BaCuBiTe3 (P21/m) by WC (remark: doubtful: it includes the strain energy of another functional's geometry) -> formation energy -0.68 eV/atom
Rb2Mn3O4 (P-1), Zn_Mn (site 2 of 2), 1 in 12 by HSEsol (remark: not the ground state) -> theoretical widest gap near the Fermi level 1.359 eV, theoretical gap between filled and empty levels 1.359 eV, net spin moment of the cell 55 μB, largest spin moment on one atom 4.220 μB
VCr3Al5 (Imm2) by r²SCAN (remark: doubtful) -> magnetic moment 0.81 μB/atom
Sc6Ge2PTe3 (C2/m) by r²SCAN -> shortest distance between two atoms 2.686 Å